Calculated properties

DFT (PBEsol) gives BaBi2 [P21/m] a mean linear thermal expansion at 300 K in the full quasi-harmonic approximation by PBEsol of 18.6 10⁻⁶/K, a share of the other modes' expansion at 300 K that stiffening modes cancel, by PBEsol of 0.0 % and an adiabatic warming under pressure at 300 K by PBEsol of 13.2 K/GPa.

PBEsol, fully quasi-harmonic gives LiAg [Pnma] a mean linear thermal expansion at 300 K in the full quasi-harmonic approximation by PBEsol of 27.9 10⁻⁶/K.

PBEsol, fully quasi-harmonic gives NbSiAs [P4/nmm] a mean linear thermal expansion at 300 K in the full quasi-harmonic approximation by PBEsol of 7.5 10⁻⁶/K.

DFT (PBEsol) gives Na2Sr2PbO5 [P-1] a mean linear thermal expansion at 300 K in the full quasi-harmonic approximation by PBEsol of 17.2 10⁻⁶/K and a share of the other modes' expansion at 300 K that stiffening modes cancel, by PBEsol of 0.0 %.

PBEsol, fully quasi-harmonic gives PmErIn2 [Fm-3m] a mean linear thermal expansion at 300 K in the full quasi-harmonic approximation by PBEsol of 15.6 10⁻⁶/K.

PBEsol, fully quasi-harmonic gives CsCl-type TmTl a mean linear thermal expansion at 300 K in the full quasi-harmonic approximation by PBEsol of 19.5 10⁻⁶/K.

DFT (PBEsol) gives YZn2Al6P8 [P3m1] a mean linear thermal expansion at 300 K in the full quasi-harmonic approximation by PBEsol of 4.8 10⁻⁶/K and a share of the other modes' expansion at 300 K that stiffening modes cancel, by PBEsol of 24 %.

PBEsol, fully quasi-harmonic predicts that B2 AuZn has a mean linear thermal expansion at 300 K in the full quasi-harmonic approximation by PBEsol of 33.4 10⁻⁶/K. In the lab, AuZn (Pm-3m) shows a linear thermal expansion coefficient of 16.4 10⁻⁶/K (293 K).

DFT (PBEsol) gives Li3RhHg4 [Im-3m] a mean linear thermal expansion at 300 K in the full quasi-harmonic approximation by PBEsol of 26.0 10⁻⁶/K, a share of the other modes' expansion at 300 K that stiffening modes cancel, by PBEsol of 0.0 % and a product of the bulk modulus at 0 K and the squared mean linear expansion at 300 K by PBEsol of 35.8 J/(m³ K²).

DFT (PBEsol) gives Zr2CuSb3 [P-4m2] a mean linear thermal expansion at 300 K in the full quasi-harmonic approximation by PBEsol of 11.5 10⁻⁶/K and a share of the other modes' expansion at 300 K that stiffening modes cancel, by PBEsol of 0.0 %.

DFT (PBEsol) predicts that Ti5Si3C [P63/mcm] has a mean linear thermal expansion at 300 K in the full quasi-harmonic approximation by PBEsol of 8.3 10⁻⁶/K and a share of the other modes' expansion at 300 K that stiffening modes cancel, by PBEsol of 0.0 %.

DFT (PBEsol) gives Ni3H4 [Pm-3m] a mean linear thermal expansion at 300 K in the full quasi-harmonic approximation by PBEsol of 11.2 10⁻⁶/K and a share of the other modes' expansion at 300 K that stiffening modes cancel, by PBEsol of 6 %.

DFT (PBEsol) gives Zr5ZnSb3 [P63/mcm] a mean linear thermal expansion at 300 K in the full quasi-harmonic approximation by PBEsol of 9.3 10⁻⁶/K and a share of the other modes' expansion at 300 K that stiffening modes cancel, by PBEsol of 0.0 %.

PBEsol, fully quasi-harmonic gives NaLi2Br3 [P-3m1] a mean linear thermal expansion at 300 K in the full quasi-harmonic approximation by PBEsol of 77.4 10⁻⁶/K.

DFT (PBEsol) predicts that LaRuSi2 [P21/m] has a mean linear thermal expansion at 300 K in the full quasi-harmonic approximation by PBEsol of 7.8 10⁻⁶/K and a share of the other modes' expansion at 300 K that stiffening modes cancel, by PBEsol of 0.0 %.

PBEsol, fully quasi-harmonic predicts that NbBeB [I41md] has a mean linear thermal expansion at 300 K in the full quasi-harmonic approximation by PBEsol of 5.5 10⁻⁶/K.